Computed values

Sb4Se3Te3, sheet, +2.25% uniaxial strain along a shortest lattice vector by HSE06@PBE => theoretical smallest direct gap 1.177 eV
thortveitite-type indium germanate by TPSS => theoretical smallest direct gap 2.238 eV; vs lab value: band gap 4.43 eV
GeSb2Se4, two-dimensional (2D) nanosheet by LDA (remark: doubtful: the gap is so narrow that the bands may be crossed or inverted) => theoretical smallest direct gap 0.376 eV
Ga5Al2SbAs6 (R3m), P = 6 GPa by LDA (remark: doubtful: the gap is so narrow that the bands may be crossed or inverted) => theoretical smallest direct gap 0.119 eV